Computed values

We ran HSE06 on r²SCAN geometries on a Ga atom (bonded to 4 O; 2.90 Å from the defect) at an O vacancy (charge 0; the missing O was bonded to 3 Ga; nearest metals Ga at 1.5 Å, Ga at 1.5 Å, Ga at 2.4 Å, Ga at 2.9 Å and Ga at 3.3 Å) in amorphous Ga-Zn mixed oxide with a molar Ga-to-Zn ratio of 5:1 (remark: such values missed their lab check; a learned potential made the glass) and found that its quadrupole coupling C_Q of ⁷¹Ga is 29.2 MHz.
We ran LAK on r²SCAN geometries on a Ga atom (bonded to 4 O; to 5 O without the defect; 2.65 Å from the defect) at an O vacancy (charge +2; the missing O was bonded to 3 Ga; nearest metals Ga at 2.1 Å, Ga at 2.3 Å, Ga at 2.7 Å, Ga at 2.7 Å and Ga at 3.8 Å) in amorphous In-Ga oxide (In:Ga = 1:5) (remark: such values missed their lab check; a learned potential made the glass) and found that its quadrupole coupling C_Q of ⁷¹Ga is 20.8 MHz.
We ran HSE06 on r²SCAN geometries on a Ga atom (bonded to 5 O; 2.43 Å from the defect) at an O vacancy (charge +2; the missing O was bonded to 1 In and 2 Ga; nearest metals In at 2.2 Å, Ga at 2.4 Å, Ga at 2.8 Å, Ga at 2.9 Å and Zn at 3.0 Å) in amorphous In-Ga-Zn-O (In:Ga:Zn = 1:3:2) (remark: such values missed their lab check; a learned potential made the glass) and found that its quadrupole coupling C_Q of ⁷¹Ga is 23.6 MHz.
When a Ga atom (bonded to 4 O; 3.21 Å from the defect) at an O vacancy holding one H (charge +1; as H on metal; the missing O was bonded to 1 In, 1 Ga and 1 Zn; nearest metals Ga at 1.7 Å, In at 2.3 Å, Zn at 2.4 Å, In at 3.3 Å and Zn at 3.3 Å) in amorphous In-Ga-Zn-O (In:Ga:Zn = 2:1:2) is calculated with HSE06 on r²SCAN geometries (remark: such values missed their lab check; a learned potential made the glass), the quadrupole coupling C_Q of ⁷¹Ga is -15.4 MHz.
When a Ga atom (bonded to 4 O; 3.51 Å from the defect) at interstitial H (charge -1; as H on metal; nearest metals Zn at 1.6 Å, Zn at 1.8 Å, Ga at 3.1 Å, Ga at 3.1 Å and Zn at 3.3 Å) in amorphous Ga-Zn mixed oxide with a molar Ga-to-Zn ratio of 1:1 is calculated with r2SCAN (remark: such values missed their lab check; a learned potential made the glass; usually not the lowest form at this charge), the quadrupole coupling C_Q of ⁷¹Ga is -17.4 MHz and the field-gradient asymmetry η is 0.57.
We ran LAK on r²SCAN geometries on a Ga atom (bonded to 5 O; 2.80 Å from the defect) at interstitial H (charge -1; as a hydroxyl; nearest metals Ga at 2.4 Å, Ga at 2.5 Å, Ga at 2.7 Å, Ga at 2.8 Å and In at 3.2 Å) in amorphous In-Ga mixed oxide with a molar In-to-Ga ratio of 1:2 (remark: such values missed their lab check; a learned potential made the glass; it may ionize in a larger cell; metals trap two of the electrons, and in HSE06 such forms are almost never as stable as charge +1) and found that its quadrupole coupling C_Q of ⁷¹Ga is -22.9 MHz.
We ran LAK on r²SCAN geometries on a Ga atom (bonded to 4 O at 1.80 to 1.88 Å) in amorphous Ga-Zn mixed oxide with a molar Ga-to-Zn ratio of 1:2 (quenched, defect-free, sample ID 6) (remark: such values missed their lab check; a learned potential made the glass; the sign means little, as η is near 1) and found that its quadrupole coupling C_Q of ⁷¹Ga is -11.8 MHz.
We ran r²SCAN with semicore states on a Ga atom (bonded to 4 O at 1.82 to 1.86 Å) (the highest in coupling of 4 such) in amorphous Ga-Zn mixed oxide with a molar Ga-to-Zn ratio of 2:1 (quenched, defect-free, sample ID 8) (remark: such values missed their lab check; a learned potential made the glass) and found that its quadrupole coupling C_Q of ⁷¹Ga is 17.8 MHz.